Calculated properties

- MgHgZn2Se4 (space group I-42m), Li on Mg's site: DD-RSH-CAM transition level ε(+1/-1) measured from the VBM 0.65 eV, transition level ε(+1/-1) measured down from the CBM 1.87 eV
- beta-PbTeO<sub>3</sub>, Te vacancy defect (VTe): hybrid DFT (HSE06) (remark: further charges may be stable) transition level ε(+1/0) measured from the VBM 1.66 eV, donor ionization energy (+1/0) 2.16 eV, transition level ε(0/-2) measured from the VBM 1.76 eV, transition level ε(0/-2) measured down from the CBM 2.06 eV, transition level ε(-2/-4) measured from the VBM 2.13 eV, transition level ε(-2/-4) measured down from the CBM 1.69 eV
- Sr2YCu2GaO7 (space group Ima2), (411) surface, ending in O over O (out of Cu2O5) and Sr, from the bulk band edges: DFT (r2SCAN) IP 4.48 eV
- Nb<sub>2</sub>CaO<sub>4</sub> (space group Pbcm), (110) surface plane, terminated by 2 Nb over 4 O and Ca: DFT (r2SCAN) E<sub>surf</sub> 1.91 J/m²
- zircon-type HfSiO<sub>4</sub>, H-F pair (H<sub>i</sub>–F<sub>O</sub>): DFT (r2SCAN) (remark: some electrons of F_O–H_i(-4) may be the host's own) metastable transition level ε(-3/-4) measured from the VBM 5.79 eV
- ordered BaSe<sub>0.8</sub>S<sub>0.2</sub> (space group Immm), S vacancy defect (VS): DD-RSH-CAM (remark: further charges may be stable) transition level ε(+2/+1) measured from the VBM 2.16 eV, transition level ε(+2/+1) measured down from the CBM 1.32 eV, transition level ε(+1/0) measured from the VBM 3.23 eV, donor ionization energy (+1/0) 0.26 eV
- PaTlI<sub>6</sub> (space group C2/m): r²SCAN+rVV10 d<sub>NN</sub>(Pa–I) 2.93 Å, d<sub>NN</sub>(Tl–I) 3.41 Å
- K2Co(HPO3)2·2H2O (space group C2/m), (001) surface, ending in H over O: r²SCAN+U E<sub>surf</sub> 0.13 J/m²
- WS<sub>2</sub> (space group P-6m2), (0001) surface plane, terminated by S over W: r²SCAN+rVV10 work of cleavage 15.5 meV/Å², average surface stress (f<sub>xx</sub> + f<sub>yy</sub>)/2 (positive in tension) 0.0 N/m
- PtK<sub>2</sub>Cl<sub>4</sub> (space group P4/mmm), migration of the Cl interstitial, ion charge: -1, path: the easiest: HSE06 on a learned potential's paths diffusion barrier 0.96 eV
- monoclinic ZrO2 (space group P21/c), F on O's site next to Y on Zr's site: DFT (r2SCAN) E<sub>bind</sub> (positive = bound) for F<sub>O</sub><sup>•</sup> + Y<sub>Zr</sub>′ → (F<sub>O</sub>–Y<sub>Zr</sub>)<sup>×</sup> 0.43 eV
- cristobalite-type BAsO<sub>4</sub>, O self-interstitial (O<sub>i</sub>), in the growth environment that most promotes this defect: r²SCAN with HSE06 band edges formation energy ΔE<sub>f</sub> with the Fermi level at the center of the bandgap 3.58 eV